Simulation summary

crystal; space group; system; method; result
Fe4NiGa2 intermetallic; R-3m; -; r²SCAN; "lattice constant a 4.061 Å; lattice constant c 17.69 Å"
YIr2GaSi (yttrium iridium gallium silicide); P4/nmm; Sc substituting for Y, 1 in 8; r²SCAN; "lattice constant a 4.046 Å; lattice constant c 10.37 Å; mean distance from the doped site to its 16 nearest neighbours 3.159 Å; change in volume per atom -0.783 %"